DFT results

Task: estimate the rev-vdW-DF2 result for the band of the umbrella of CH3 bonded to O (2 modes per cell) at the reacting site after the step O-Hf(OMe)3* → O-HfH(OMe)2* + H2C=O (earlier: Hf(OMe)4 monomer binds at O-H and loses OMe as MeOH) on low-cristobalite SiO₂(101) (single-silanol coverage: 4.9 nm⁻²) (simulation cell of 1.6 nm²) (remark: such values missed their lab check in r2SCAN+rVV10; the product may have lower forms).
Answer: harmonic wavenumber (intensity-weighted mean) 1424 cm-1